{"compound": "RhGe4", "space_group": "P3121", "system": "cell and coordinates from the r²SCAN meta-GGA", "method": "DFT-HSE06", "(ρ₀λ)_a, constant mean free path [×10⁻¹⁶ Ω m²]": 56.3, "product of bulk resistivity and electron mean free path for current along c, with constant mean free path [×10⁻¹⁶ Ω m²]": 22.0, "product of bulk resistivity and electron mean free path ρ_0λ (constant λ, conductivity averaged over directions) [×10⁻¹⁶ Ω m²]": 37.1}
{"compound": "a 2-atom Sn cluster on bare tetragonal W2N(001), of the β-Mo2N type", "system": "lowest form found, unreacted with the surface", "method": "DFT-PBEsol", "remark": "the same calculation in r2SCAN+rVV10 missed its lab check; the surface is metastable, as it has a lower form", "island binding energy per atom with respect to well-separated adatoms (> 0 if bound) [eV]": -0.51, "ΔE for detaching one adatom to infinite separation on the surface [eV]": -1.03}
{"compound": "lone Mo adatom on stepped Pt(111) at the B step (triangular microfacet)", "method": "transition-state theory on r2SCAN+rVV10 with PBEsol's prefactor", "remark": "this method missed its lab check on barriers; the adatom is metastable, as it's lower once it enters or rearranges the surface; the slab's magnetism may be an artefact", "single-path rate of terrace migration by hopping at 25 °C [s⁻¹]": 4.4e+06, "single-path rate of terrace migration by hopping at 100 °C [s⁻¹]": 7.3e+07, "single-path rate of terrace migration by hopping at 250 °C [s⁻¹]": 1.8e+09, "single-path rate of terrace migration by hopping at 400 °C [s⁻¹]": 1.1e+10}
{"compound": "outward diffusion of B at the Ru/Si-terminated CsCl-type RuSi(110) surface", "system": "1.4 B atoms/nm², from its most stable site 2.15 to 4.3 Å deep to that up to 2.15 Å deep", "method": "RPBE on rescaled rev-vdW-DF2 geometries", "remark": "not checked against measurements", "effective barrier for the overall process, ZPE not included [eV]": 2.21}
{"compound": "hydroxylated monoclinic HfO2(-111), with 2.3 terminal OH and 2.3 bridging OH per nm²", "system": "F atom (bonded to B) of intact adsorbed BF3, coverage 0.76 per nm²", "method": "PBEsol ΔSCF on r2SCAN+rVV10 geometries", "remark": "its lab check passed, but had no case like this", "F 1s XPS peak position on a binding-energy scale zeroed at the adsorbate-free surface's vacuum level and calibrated with one measured line [eV]": 691.42}
{"compound": "alpha-quartz SiO2", "space_group": "P3221", "system": "interstitial F, charge 0, spin 1/2, about C1 symmetry, nucleus: Si with 4 O at 1.60 to 1.68 Å, 1.68 Å from the atom with the most spin", "method": "DD-PBE0 on HSE06 geometries", "spin-up minus spin-down electron count in the atom's Voronoi cell [electrons]": -0.004}
{"compound": "(001)-oriented SrRuO3/P4mm-BaTiO3/SrRuO3 heterostructure with RuO2-terminated electrodes under short-circuit boundary conditions", "system": "13 cation planes with BaO outermost, SrRuO3 (Pm-3m perovskite) strained to the film's in-plane cell, sharp-interface monodomain model", "method": "PBEsol on r2SCAN+rVV10 geometries", "remark": "the same calculation in r2SCAN+rVV10 missed its lab check; sensitive to spin; a band edge may be pinned at the Fermi level; includes any change in the interface's bonding", "ΔΦ_B for electrons (P away from electrode − P toward electrode) [eV]": 0.49}
{"compound": "ZrO2 in the amorphous state", "system": "one Ar atom, diffusion bottleneck in a single cell, its center 2.23 Å from the closest atom of the guest-free glass, closest contact d(Ar–O) = 2.59 Å", "method": "PBE0-D3(BJ) on r2SCAN+rVV10 geometries", "remark": "not checked against measurements; a learned potential made the glass; bonds of the glass change; what the saddle joins is unconfirmed; the barrier is only a lower bound for its path", "permeation barrier (highest point on the lowest-barrier path through the glass, relative to the free gas) [eV]": 5.12, "migration energy E_m (deepest site to the peak of the lowest-barrier path across the glass) [eV]": 3.91}
{"compound": "clean Cu(111)", "system": "ordered monolayer of the alkyne C12H5F17 (R-C≡CH → RCC* + ½ H2, R = 1H,1H,2H,2H-perfluorodecyl), coverage 3.04 molecules nm⁻², 1 per surface cell", "method": "rev-vdW-DF2", "remark": "not checked against measurements", "reaction energy per molecule relative to the uncoated surface and gas-phase molecules (negative = favorable) [eV]": -1.31, "areal reaction energy ΔE/A (uncoated surface and gas as reference, ΔE < 0 favorable) [eV/nm²]": -4.0, "surface work function prior to functionalisation [eV]": 5.06}
{"compound": "4H-SiC", "system": "substitutional Fe on the Si site, 4H polytype, charge +1, spin 3/2, on the hexagonal site of Si, about C3v symmetry, nucleus: Si with 4 C at 1.87 to 1.89 Å, 3.13 Å from the atom with the most spin, mean of 3 alike", "method": "DFT-HSE06", "remark": "the ground state is unsure; the isotropic part lacks core polarization", "²⁹Si HFC A_xx (principal value of smallest magnitude) [MHz]": -10.3, "intermediate-magnitude principal value of the ²⁹Si hyperfine tensor [MHz]": -10.8, "²⁹Si HF tensor principal value A_ii (largest in magnitude) [MHz]": -14.3}
{"compound": "wz-AlN:Be,Hf with 8.33% Be and 8.33% Hf as percentages of all cation sites", "system": "stress-free, Al40Be4Hf4N48 SQS supercell, one configuration, monodomain", "method": "DFT-PBEsol", "remark": "the same calculation in r2SCAN+rVV10 missed its lab check", "piezoelectric coefficient d33 [pm/V]": 10.8, "piezoelectric coefficient d31 [pm/V]": -4.1, "piezoelectric coefficient d15 [pm/V]": -2.9, "d33,f (clamped film, along c) [pm/V]": 7.33}
{"compound": "amorphous InGaZnO4 with 6.9 OH per nm²", "system": "surface Ga atom (bonded to 4 O, and to N of the adsorbate; 0.8 Å below the adsorbate-free surface's top heavy atom) beside reacted Sn(NMe2)4 (turned into C8H25N4Sn (with H from the slab, on Ga and O)), coverage 0.86 per nm²", "method": "r2SCAN ΔSCF on r2SCAN+rVV10 geometries", "remark": "its lab check passed, but had no case like this; one small patch, and a learned potential made the glass; the surface is metastable, as it has a lower form; other products may be lower", "binding energy offset of the gallium 2p3/2 photoemission peak from the substrate's own peak [eV]": 0.34, "initial-state contribution to the Ga 2p3/2 core-level shift relative to the substrate peak [eV]": 0.11, "relaxation contribution to the Ga 2p3/2 chemical shift with respect to the substrate peak [eV]": 0.23}
{"compound": "amorphous In-Zn oxide (In:Zn = 1:1)", "system": "O atom (bonded to 2 In and 3 Zn; 3.38 Å from the defect) at an O vacancy (charge 0; the missing O was bonded to 2 In and 1 Zn; nearest metals Zn at 1.7 Å, In at 1.7 Å, In at 2.1 Å, In at 3.2 Å and In at 3.4 Å)", "method": "LAK on r2SCAN geometries", "remark": "such values missed their lab check; a learned potential made the glass; the sign means little, as η is near 1", "oxygen-17 quadrupolar coupling C_Q [MHz]": -1.72}
{"compound": "Mo3Al", "space_group": "Pm-3n", "system": "free-standing (100) nanofilm (thickness 0.19 nm), 1 atomic layer, both faces Al/Mo-terminated, 300 K, current along the less conductive in-plane <100> axis", "method": "DFT-r2SCAN", "remark": "not checked against measurements; magnetic here, unlike the bulk, perhaps spuriously; functionals differ widely on its moments", "ballistic electrical conductance per unit width with a rigid -0.2 eV shift of the Fermi level [G₀/nm]": 1.37, "ballistic electrical conductance per unit width with a rigid -0.1 eV shift of the Fermi level [G₀/nm]": 1.51, "ballistic electrical conductance per unit width with a rigid +0.1 eV shift of the Fermi level [G₀/nm]": 1.69, "ballistic electrical conductance per unit width with a rigid +0.2 eV shift of the Fermi level [G₀/nm]": 1.70}
{"compound": "Si0.5Ge0.5(100) with coadsorbed OH (on every dimer Si) and H (on every dimer Ge) in an alternating-side pattern along the row", "system": "etch step (*Ge)(*GeH)(*Si)Si(OH) + HCl(g) → (*Ge)(*GeH)(*Si)SiCl + H2O(g) (HCl replacing OH), scission of the 1.66 Å bond at the Si center initially coordinated by one O (1.66 Å), one Si (2.36 Å) and two Ge (2.40, 2.47 Å), 1.22 nm² cell", "method": "HSE06-D3(BJ)//r2SCAN+rVV10", "remark": "not checked against measurements; one random arrangement of the alloy", "adsorption energy of the pre-reaction complex (negative if exothermic) [eV]": -0.48, "energy of reaction for infinitely separated reactants and products [eV]": -0.32, "reaction energy from separated reactants to adsorbed products [eV]": -0.70, "E_des of the gaseous product [eV]": 0.38}
{"compound": "F-doped Σ13 (510)[001] symmetric tilt grain boundary in bcc Mo", "system": "solute coverage of one atom per 0.76 nm²", "method": "DFT-r2SCAN", "remark": "not checked against measurements", "surface segregation energy from a substitutional site in bulk Mo, solute left at its as-cleaved site (negative if bound) [eV]": -5.65}
{"compound": "amorphous In-Ga-O with In:Ga = 1:5", "system": "H atom (of a hydroxyl; nearest O at 1.004 and 1.58 Å; its O has Ga at 1.88 Å (which has 5 O), Ga at 1.95 Å (6 O)) at interstitial H (charge -1; as a hydroxyl; nearest metals Ga at 2.3 Å, Ga at 2.4 Å, In at 2.6 Å, Ga at 2.8 Å and Ga at 3.0 Å)", "method": "DFT-r2SCAN", "remark": "such values missed their lab check, which had only other elements; a learned potential made the glass; metals trap two of the electrons, and in HSE06 such forms are almost never as stable as charge +1", "electric quadrupole coupling constant C_Q of the ²H nucleus [MHz]": 0.178, "electric field gradient asymmetry parameter": 0.08}
{"compound": "bare Ru(0001)", "system": "reaction Ru(tmm)(CO)3 → Ru(tmm)(CO)2* + CO* (Ru(tmm)(CO)3 = tricarbonyl(trimethylenemethane)ruthenium) at a full inhibitor layer of pyridine (bound by pyridine → pyridine*; 2.5 per nm²), less one molecule per cell,, 1.57 nm² cell", "method": "r2SCAN+rVV10", "Bader atomic charge of the C atom taking part in the reaction, at the transition state [e]": 0.40}
{"compound": "ligand-exchange reaction Rh(CH2CHCH2)3(g) + SiH3N(CH3)2(g) → Rh(CH2CHCH2)2(N(CH3)2)(g) + SiH3CH2CHCH2(g)", "method": "PBE0-D3(BJ)//ωB97X-D3(BJ)", "remark": "not checked against measurements", "ΔH_TS (298 K, singlet, step 1 of 2, vs. separated reactants) [kJ mol⁻¹]": 117.5}
{"compound": "I transfer from adsorbed cyclo[C(CH2CH3)(SiI)CHCHCHCH] to the Si-terminated IrSi(011) surface (indexed with b < a < c) to form adsorbed cyclo[C(CH2CH3)(Si)CHCHCHCH]", "method": "RPBE//rev-vdW-DF2", "remark": "not checked against measurements", "reaction energy with each species adsorbed separately [eV]": -0.34}
{"compound": "SiBCN glass (H atomic fraction 8%, model stoichiometry Si28B24N54C8H10)", "system": "reaction B-C + H2O → B-OH + H-C of one molecule with one B-C bond, for a representative 1.6 Å bond between the B under attack (bound to 2 N, 1 C) and the leaving-group C (bound to 4 B, at 108°, 118° and 119° to the bond)", "method": "r2SCAN+rVV10", "remark": "not checked against measurements; the glass is a bond-switching model; this glass's gap and easiest reactions may be those of defects", "initial-state energy (molecule next to the bond) referenced to the free gas and the bare glass [eV]": -0.56}
{"compound": "gas-phase atomization of MnCl to Mn + Cl", "method": "PBE0-D3(BJ)//ωB97X-D3(BJ)", "remark": "not checked against measurements", "BDE at 0 K [eV]": 3.75}
{"compound": "F atom loss from gaseous WSF4 to form WSF3", "method": "ωB97M-V//ωB97X-D3(BJ)", "remark": "not checked against measurements", "BDE at 0 K [eV]": 5.31}
{"compound": "carbon dangling bond (three silicon neighbors) with added hydrogen near the interface between SiO2 and the polar faces of 4H-SiC (model 2)", "system": "0.9 Å inside 4H-SiC from interface 2, SiO2/4H-SiC on the (000-1) C face", "method": "HISS", "remark": "one site in one model; a lower structure may be missing; the same calculation in HSE06 missed its lab check", "binding energy E_b referenced to an isolated H atom, positive for a bound state, with the defect charge unchanged at 0 [eV]": 4.45, "energy released on capture of an isolated hydrogen atom from vacuum (E_F − E_V = 0 in 4H-SiC) [eV]": 4.45, "binding energy with respect to free atomic hydrogen for a mid-gap Fermi level in 4H-SiC (positive means favourable) [eV]": 4.45, "E_bind(H) (isolated-atom reference, exothermic positive, E_F = E_CBM of 4H-SiC) [eV]": 2.90}
{"compound": "a shorted capacitor of wurtzite Al0.67Sc0.33N (0001) between Ir(111) electrodes", "system": "8 cation planes thick, ordered alloy with zigzag chains of the rarer cation, fcc Ir strained to fit the film, abrupt single-domain model", "method": "self-consistent HSE06 on r2SCAN+rVV10 geometries", "remark": "the same calculation in HSE06 missed its lab check; a hybrid is unreliable in the metal", "n-type Schottky barrier with polarisation pointing away from the interface [eV]": 2.17, "electron Schottky barrier height with polarization pointing toward the interface [eV]": 2.55, "hole injection barrier at the electrode from which the polarization points away [eV]": 2.06, "hole Schottky barrier height with polarization pointing toward the interface [eV]": 1.69}
{"compound": "gaseous Nb(OEt)2", "system": "name: diethoxoniobium", "method": "binary-encounter-Bethe (BEB) theory on Hartree-Fock orbitals with an ωB97M-V threshold", "remark": "not checked against measurements; Hartree-Fock's electronic state may differ from DFT's", "total electron ionization (EI) cross-section maximum [Å²]": 18.9, "electron energy E_max at peak ionization cross section [eV]": 78}
{"compound": "the gas-phase dissociative ionization e⁻ + CrOF2 → CrF2 + O⁺ + 2 e⁻", "method": "B2GP-PLYP-D3(BJ)//ωB97X-D3(BJ)", "remark": "not checked against measurements; spin-contaminated", "thermochemical threshold E_th(0 K) [eV]": 18.28}
{"compound": "gas-phase ion-pair formation e⁻ + PdCp(OH) → PdCp⁺ + OH⁻ + e⁻", "method": "PBE0-D3(BJ)//ωB97X-D3(BJ)", "remark": "not checked against measurements; a ground state's spin is unsure", "thermochemical threshold E_th(0 K) [eV]": 7.95}
{"compound": "interstitial-type O defect near the boundary of non-crystalline Al2O3 on non-crystalline InGa3Zn2O8", "system": "site in a-Al2O3 at 2.9 Å from interface no. 2, coordinated by 4 Al in the +2 state and by 3 Al in the -2 state", "method": "DFT-HSE06", "remark": "one site in one model; this method missed its lab check", "U_eff (q = 0) [eV]": 1.61, "U_eff (q = -1) [eV]": -0.23}
{"compound": "gaseous MoO(NMe2)2", "system": "name: bis(dimethylamido)oxomolybdenum", "method": "binary-encounter-Bethe (BEB) theory on Hartree-Fock orbitals with an ωB97M-V threshold", "remark": "not checked against measurements; Hartree-Fock's electronic state may differ from DFT's", "total electron ionization (EI) cross-section maximum [Å²]": 21.5, "electron energy E_max at peak ionization cross section [eV]": 78}
{"compound": "gaseous AlMe2Cl(NHMe2)", "method": "PBE0-D3(BJ)", "Al-C internuclear separation (center-ligand) [Å]": 1.962, "Al-Cl internuclear separation (center-ligand) [Å]": 2.172, "Al-N internuclear separation (center-ligand) [Å]": 2.044, "intrinsic atomic orbital (IAO) charge of the central Al atom [e]": 1.04, "Bader charge of the central Al atom [e]": 2.37}
{"compound": "LiIrAl2", "space_group": "Fm-3m", "method": "r2SCAN + Boltzmann transport with electron-phonon scattering", "remark": "this method missed its lab check", "phonon contribution to the electrical resistivity at 295 K [μΩ-cm]": 9.72, "carrier mean free path of the electrons at 295 K, as the ρλ product over the electron-phonon resistivity [nm]": 8.69}